DFT (r2SCAN) gives uranium nitride chloride in No. 129 an enthalpy of formation of -2.04 eV per atom.
PET-OMat-S (machine-learned potential) gives Sc<sub>4</sub>Pt<sub>3</sub>Zn in No. 123 (+1.6% biaxial strain in the (001) plane) a volume of 18.5 Å³/atom.